When Si(CH3)3(OH)(ads) on Mo(110) is calculated with rev-vdW-DF2, the shortest adsorbate-to-substrate O–Mo bond distance is 2.23 Å, the d_max(C-Si) within the adsorbate is 1.87 Å and the adsorbate Si–O bond length is 1.73 Å.